First-principles data

Compound, Space group, System, Theory, Result
Al₄CuNbRu₄(010), Amm2, 8.4 Å thick film, DFT-HSE06, density of states within about 0.2 eV of the Fermi level 0.330 states/eV per atom
AsPRu, P2/m, "neutral arsenic vacancy, 24-atom supercell, referenced to the pure elements", MACE-MPA-0+D3(BJ) (machine-learned potential), formation energy 3.13 eV
Co₅Ni, P6̄2m, -, DFT-r2SCAN, formation energy -0.02 eV/atom
ScGaAl, P-6m2, "Zn substituting for Ga, 1 in 12", DFT-r2SCAN, lattice constant a 4.350 Å; lattice constant c 3.241 Å; mean distance from the doped site to its 3 nearest neighbours 2.480 Å; change in volume per atom -0.073 %